{"formula": "UHBr6", "sg": "P-1, No. 2", "xc": "r2SCAN+rVV10", "formation energy [eV per atom]": -1.11}
{"formula": "IrNiNb", "sg": "P63/mmc, No. 194", "xc": "DFT-r2SCAN", "interband ε2 (0.5 eV)": 60, "interband ε2 (0.75 eV)": 49, "interband ε2 (1 eV)": 40, "interband ε2 (1.25 eV)": 39, "interband ε2 (1.5 eV)": 28, "interband ε2 (2 eV)": 19}
{"formula": "C15H17F2NO", "sg": "P-1, No. 2", "xc": "r2SCAN+rVV10 shifted to the HSE06 gap", "refractive index at long wavelengths": 1.67, "electronic permittivity": 2.78, "refractive index at 589 nm": 1.69, "birefringence at long wavelengths": 0.150, "birefringence at 589 nm": 0.167, "Abbe number": 39}
{"formula": "Cu2RhMg2", "sg": "R-3m, No. 166", "xc": "DFT-r2SCAN", "remark": "metallic, and in good metals electrons carry most of the heat", "bulk over shear modulus": 2.94, "longitudinal sound speed [km/s]": 4.79, "transverse sound speed [km/s]": 2.32, "mean sound speed [km/s]": 2.60, "Debye temperature [K]": 320, "minimum lattice thermal conductivity [W/(m K)]": 0.89}
{"formula": "Y3Sc2Rh3", "sg": "Cmcm", "xc": "DFT-r2SCAN", "interband ε2 (3 eV)": 17, "interband ε2 (5 eV)": 6.6}
{"formula": "Al5Cu", "sg": "P4/mmm, No. 123", "xc": "DFT-r2SCAN", "wavelength (dip in reflectance) [nm]": 650, "reflectance (dip in reflectance) [%]": 78}
{"formula": "Y3Ag4Ga4", "sg": "Immm", "xc": "DFT-r2SCAN", "mean Bader basin volume (Y) [Å³]": 16.3, "mean Bader basin volume (Ag) [Å³]": 22.4, "mean Bader basin volume (Ga) [Å³]": 21.1}
{"formula": "HgPb3Cs2Br8", "sg": "R3m, No. 160", "xc": "r2SCAN+rVV10", "field gradient Vzz (Pb) [×10²¹ V/m²]": 9.74, "field gradient's asymmetry (Pb)": 0.54}
{"formula": "C24H32CuN4O6", "sg": "P-1", "xc": "r2SCAN+rVV10", "formation energy [eV per atom]": -0.29}
{"formula": "Al2CuPt2CoTi2", "sg": "P-4m2, No. 115", "xc": "DFT-r2SCAN", "nearest neighbours (Ti–Co) [Å]": 2.63, "nearest neighbours (Ti–Pt) [Å]": 2.63, "nearest neighbours (Co–Al) [Å]": 2.64, "nearest neighbours (Cu–Al) [Å]": 2.64, "nearest neighbours (Pt–Al) [Å]": 2.64}
{"formula": "ZrNiRhAu", "sg": "Pmmm", "xc": "DFT-r2SCAN", "mean Bader charge (Zr) [e]": 1.76, "mean Bader charge (Ni) [e]": -0.19, "mean Bader charge (Rh) [e]": -0.69, "mean Bader charge (Au) [e]": -0.88}
{"formula": "Bi2Au2Ba", "sg": "P4/nmm, No. 129", "xc": "r2SCAN+rVV10", "mean Bader charge (Ba) [e]": 1.34, "mean Bader charge (Au) [e]": -0.77, "mean Bader charge (Bi) [e]": 0.10}